Computed values

Crystal, Symmetry, System, Functional, Remark, Result
Ti3Ni, -, "thin (001)-oriented layer, thickness: approx. 8 Å", HISS, -, calculated VBM–CBM gap 0.00 eV
PbSnTe2, "Amm2, no. 38", "two-dimensional crystal, 2L", DFT-PBEsol, doubtful, CBM depth below vacuum 3.38 eV